Simulation summary

ReCoIr6 (P4/nmm)
functional: DFT (r2SCAN)
theoretical band gap: 0.0 eV

ArNiF4 (P2_1/c)
functional: hybrid DFT (HSE06)
theoretical band gap: 0.0 eV

Rb3YCl6 (P21/c)
functional: hybrid DFT (HSE06)
theoretical band gap: 6.5 eV

CaInAlP2 (P6_3mc)
functional: hybrid DFT (HSE06)
theoretical band gap: 1.0 eV

MnRuBr6 (P-31m)
functional: r²SCAN+U
theoretical band gap: 0.3 eV

K2SnTe5 (I4/mcm)
functional: hybrid DFT (HSE06)
theoretical band gap: 1.4 eV

HfNBr (P4/nmm)
functional: r²SCAN+D4
theoretical band gap: 2.8 eV

Nb3TeSe2Cl3 (Cm)
functional: hybrid DFT (HSE06)
theoretical band gap: 1.5 eV